*AlH(CH<sub>3</sub>)Cl → *AlH(CH<sub>3</sub>) + *Cl on Al<sub>3</sub>Ta(110) (Al-terminated); optB88-vdW//rev-vdW-DF2 (remark: this method puts whole depositions too far uphill); reaction energy at infinite separation of the adsorbed species: 0.47 eV
reaction Al(acac)(CH3)* → Al(acac)* + CH3* on Al-terminated θ-CuAl2(001), acac: acetylacetonate; r2SCAN+rVV10//rev-vdW-DF2 (remark: this method puts whole depositions too far uphill; the surface itself rearranges); reaction energy at infinite separation of the adsorbed species: 0.96 eV
organosilica glass (SiCOH) with Si:CH3 = 3:2 (model composition Si<sub>27</sub>C<sub>18</sub>O<sub>45</sub>H<sub>54</sub>), reaction Si-CH3 + H2O → Si-OH + CH4 of one molecule with one Si-CH3 bond, at one 1.83 Å bond picked as typical, with the attacked Si bonded to 3 O and 1 C, and the leaving C to 3 H and 1 Si at angles of 108°, 111° and 113° to the bond; PBE0-D3(BJ) on r2SCAN+rVV10 geometries (remark: the same calculation in r2SCAN+rVV10 missed its lab check on reaction energies; the glass is a bond-switching model); E(reacted glass) + E(gas-phase by-product) − E(pristine glass) − E(gas-phase reactant): -1.18 eV
fragmentation of adsorbed CH<sub>3</sub>OH into CH<sub>3</sub> and OH adspecies on Si-terminated t-MoSi<sub>2</sub>(112); rev-vdW-DF2 (remark: not checked against measurements); reaction energy at infinite separation of the adsorbed species: -2.19 eV
m-HfO<sub>2</sub>(-111) with surface hydroxyls present as bridging OH (2.3 nm⁻²) and terminal OH (2.3 nm⁻²), reaction aniline → NHPh* + H* (by N-H scission), 1.31 nm² cell; HSE06-D3(BJ)//r2SCAN+rVV10 (remark: not checked against measurements; the reference surface relaxed to a lower form; the surface rearranged as it relaxed); reaction energy from the separated reactants to the adsorbed products, with the surface annealed: -1.12 eV
amorphous Al<sub>2</sub>O<sub>3</sub> with 7.2 OH/nm², reaction O-H* + Mo(PhEt)2 → O-Mo(PhEt)(PhEt·H)* (Mo(PhEt)2 = bis(ethylbenzene)molybdenum) at a full inhibitor layer of ethanol (bound by EtOH + OH* → C2H5O* + H2O; 5.4 per nm²), 1.11 nm² cell; HSE06-D3(BJ)//r2SCAN+rVV10 (remark: not checked against measurements; a spectator ligand has slipped on or left its metal; one patch of a glass that a learned potential made; the slab has a lower form); reaction energy from the separated reactants to the adsorbed products: 2.74 eV
CHOH* → CH* + OH* over the Si-terminated (011) facet of RhSi (MnP-type structure, b < a < c); RPBE//rev-vdW-DF2 (remark: not checked against measurements); reaction energy at infinite separation of the adsorbed species: -0.81 eV
otherwise H-covered GaN(0001)-(2×2) N-adatom surface, reaction SiH3* + H* → SiH4(g) (recombinative desorption) at an adatom and the nearest rest atom (N-SiH3 and Ga-H), 1.05 nm² cell; rev-vdW-DF2//r2SCAN+rVV10 (remark: not checked against measurements); energy of reaction to the separated products: 3.27 eV; reaction energy ΔE before by-product desorption, products adsorbed: 2.81 eV; product desorption energy: 0.46 eV
otherwise clean Si(001)-2×1, reaction Cl* + H* → HCl(g) (recombinative desorption) at the two atoms of one dimer (Si-Cl and Sn-H), 2.36 nm² cell; RPBE//r2SCAN+rVV10 (remark: not checked against measurements); energy of reaction to the separated products: 1.44 eV; reaction energy ΔE before by-product desorption, products adsorbed: 1.45 eV; product desorption energy: -0.01 eV
reaction Co(iPr-dad)2* → Co(CH3CH(CH3)NCHCHNC(CH3)CH3)(iPr-dad)* + H* on Al/Co-terminated CoAl(110), iPr-dad: 1,4-diisopropyl-1,4-diazabutadiene; RPBE//rev-vdW-DF2 (remark: this method puts whole depositions too far uphill; the program warned about an electronic state); reaction energy at infinite separation of the adsorbed species: -1.59 eV
bare copper(111), reaction AlMe3 → AlMe2* + Me* (AlMe3 = trimethylaluminium), 0.88 nm² cell; rev-vdW-DF2//r2SCAN+rVV10 (remark: not checked against measurements); reaction energy from the separated reactants to the adsorbed products: -0.72 eV
rearrangement of adsorbed Ta(NH<sub>3</sub>)F<sub>5</sub> to adsorbed Ta(NH<sub>2</sub>)(HF)F<sub>4</sub> on the N-terminated (10-11) surface of ε-TaN; optB88-vdW//rev-vdW-DF2 (remark: this method puts whole depositions too far uphill); reaction energy at infinite separation of the adsorbed species: 1.14 eV
CH<sub>3</sub>CH(CH<sub>3</sub>)O + N<sub>2</sub>H<sub>4</sub> → CH<sub>3</sub>CH(CH<sub>3</sub>)OH + NH<sub>2</sub>NH reaction with all species adsorbed on N/Ti-terminated TiN(100); r2SCAN+rVV10//rev-vdW-DF2 (remark: not checked against measurements); reaction energy at infinite separation of the adsorbed species: 0.63 eV
reaction Rh(C2H4)2(acac)* → Rh(CH3C(O)CHC(CH2)O)(C2H4)2* + H* on Rh(111), acac: acetylacetonate; r2SCAN+rVV10//rev-vdW-DF2 (remark: this method puts whole depositions too far uphill; the slab's lower magnetic state isn't used); reaction energy at infinite separation of the adsorbed species: -0.42 eV
the reaction cyclo[CH(Si)CHCHCHCH]* → (Cp)* + Si* on Si-terminated C54-TiSi2(111); RPBE//rev-vdW-DF2 (remark: not checked against measurements; the surface itself rearranges); reaction energy at infinite separation of the adsorbed species: -0.31 eV
dissociation of adsorbed CH<sub>2</sub>C(C)CH<sub>2</sub> into adsorbed CH<sub>2</sub>CC and CH<sub>2</sub> on the Al-terminated RuAl(100) surface; RPBE//rev-vdW-DF2 (remark: not checked against measurements); reaction energy at infinite separation of the adsorbed species: 1.05 eV